Ga4 Mn3 Re1 Si4 (I4mm) / HISS / ΔH_mix relative to ReGaSi (P4/nmm) and MnGaSi (P4/nmm) 12.15 meV per atom
Co1 Rh1 W2 (I4/mmm) / DFT (r2SCAN) / ab-plane electron-phonon resistivity at 300 K 7.593 micro-ohm cm / phonon resistivity ρph parallel to c at T = 300 K 7.823 micro-ohm cm / electron-phonon coupling constant λ 0.308 / electronic MFP λe (T = 300 K) 11.96 nm
CuAu-ordered GaAlN2 (P-4m2) / GW (G₀W₀@PBE) / calculated band gap Eg 4.31 eV
Cd1 Rh2 Sn3 (Fmmm) / DFT (PBEsol) / V/N 20.9 Å³/atom
Br6 Ni1 Pt1 (R-3) / hybrid DFT (HSE06) (remark: not the ground state) / total magnetic moment per atom 0.25 μB per atom
Hf1 Pt1 Si1 (P63mc) / PET-OMat-S (machine-learned potential) / lowest zone-center optical phonon frequency (negative if imaginary) 79.50 cm-1
Cl6 Cs2 Ga1 Na1 (Fm-3m) / G0W0+BSE / binding energy of the lowest zero-momentum exciton 1.155 eV / refractive index at λ = 589 nm from the Bethe–Salpeter equation 1.728
Ac2AsH2Br (P-3m1) / TM / V/N 22.4 Å³/atom